First-principles data

amorphous InGaZnO4, Zn atom (neighbours O at 1.90, 1.96 and 1.99 Å; H at 1.63 Å; nearest metal Ga at 2.95 Å; 1.63 Å from the defect) at an O vacancy holding one H (charge +1; as H on metal; the missing O was bonded to 3 In and 1 Zn; nearest metals Zn at 1.8 Å, In at 2.2 Å, In at 2.3 Å, In at 2.5 Å and Zn at 3.0 Å) | HSE06 ΔSCF on r2SCAN geometries (remark: not checked against measurements; a learned potential made the glass; without the cell's charged background, about 0.2 eV higher per unit of positive charge) | Zn 2p XPS binding energy shift vs. the mean over Zn atoms in the defect-free film: 0.62 eV